Task: estimate the r2SCAN meta-GGA result for tin(II) tungstate (SnWO<sub>4</sub>) in I4<sub>1</sub>/a.
Answer: mass density 7.05 g/cm3, energy relative to competing phases 78 meV/atom and cohesive energy of the solid 5.71 eV per atom

Q: What does r2SCAN meta-GGA give for K2Ce(BO3)2 in R-3m?
A: The mass density is 3.60 g/cm3, the energy relative to competing phases is 26 meV/atom and the cohesive energy of the solid is 5.97 eV per atom.

Task: estimate the r²SCAN+rVV10 result for silver tetrathioarsenate (Ag<sub>3</sub>AsS<sub>4</sub>) in Pmn2<sub>1</sub>.
Answer: mass density 5.02 g/cm3, energy relative to competing phases 10 meV/atom and cohesive energy of the solid 3.24 eV per atom

Task: estimate the r2SCAN meta-GGA result for dititanium nitride (Ti<sub>2</sub>N) in P-3m1.
Answer: mass density 4.93 g/cm3, energy relative to competing phases 31 meV/atom, cohesive energy of the solid 6.15 eV per atom and DOS(E<sub>F</sub>) 0.75 per eV per atom
Experiment gives Ti2N (P42/mnm) a density of 4.91 g/cm³ (X-ray density).

Q: What does r²SCAN+rVV10 give for RbAg<sub>2</sub>PS<sub>4</sub> in I-42m?
A: The mass density is 4.20 g/cm3, the energy relative to competing phases is -15 meV/atom and the cohesive energy of the solid is 3.47 eV per atom.

Q: What does r²SCAN+rVV10 give for cubic antiperovskite potassium auride oxide?
A: The mass density is 3.95 g/cm3, the energy relative to competing phases is 31 meV/atom and the cohesive energy of the solid is 2.69 eV per atom.

Q: What does r2SCAN meta-GGA give for Ca2Pt2Si in Fdd2?
A: The mass density is 7.91 g/cm3, the energy relative to competing phases is -19 meV/atom, the cohesive energy of the solid is 5.13 eV per atom and the DOS(E<sub>F</sub>) is 0.35 per eV per atom.

Q: What does r2SCAN meta-GGA give for Lu<sub>3</sub>SnC in Pm-3m?
A: The mass density is 10.31 g/cm3, the energy relative to competing phases is -127 meV/atom, the cohesive energy of the solid is 5.54 eV per atom and the DOS(E<sub>F</sub>) is 0.40 per eV per atom.

Task: estimate the r2SCAN meta-GGA result for LuScS<sub>2</sub> in P-3m1.
Answer: mass density 6.23 g/cm3, energy relative to competing phases 79 meV/atom, cohesive energy of the solid 5.58 eV per atom and DOS(E<sub>F</sub>) 0.52 per eV per atom

Q: What does r2SCAN meta-GGA give for ScZr<sub>5</sub> in P-62m?
A: The mass density is 5.89 g/cm3, the energy relative to competing phases is 13 meV/atom, the cohesive energy of the solid is 5.42 eV per atom and the DOS(E<sub>F</sub>) is 0.63 per eV per atom.

Q: What does r2SCAN meta-GGA give for scandium(II) hydride (ScH<sub>2</sub>) in Pnma?
A: The mass density is 2.97 g/cm3, the energy relative to competing phases is 199 meV/atom and the DOS(E<sub>F</sub>) is 0.34 per eV per atom.
Experiment gives ScH2 (Fm-3m) a density of 2.851 g/cm³ (X-ray).

Task: estimate the r2SCAN meta-GGA result for C1b MgAgAs.
Answer: mass density 5.70 g/cm3, cohesive energy of the solid 2.74 eV per atom and DOS(E<sub>F</sub>) 0.052 per eV per atom

Task: estimate the optB86b-vdW result for In<sub>2</sub>TeSeCl<sub>2</sub> in Cm.
Answer: mass density 4.53 g/cm3 and energy relative to competing phases 56 meV/atom

Q: What does DFT (PBE) give for MnPt<sub>2</sub> in Immm?
A: The mass density is 16.46 g/cm3, the energy relative to competing phases is 69 meV/atom, the cohesive energy of the solid is 5.31 eV per atom and the DOS(E<sub>F</sub>) is 0.79 per eV per atom.

Task: estimate the r2SCAN meta-GGA result for YbMg<sub>4</sub>S<sub>5</sub> in I4/m.
Answer: mass density 3.83 g/cm3, energy relative to competing phases 45 meV/atom and cohesive energy of the solid 4.15 eV per atom

Task: estimate the r²SCAN+rVV10 result for Tl2WO4 in P-3m1.
Answer: mass density 8.11 g/cm3, energy relative to competing phases 12 meV/atom and cohesive energy of the solid 5.25 eV per atom
Experimentally, Tl2WO4 (hexagonal) has a density of 7.854 g/cm³.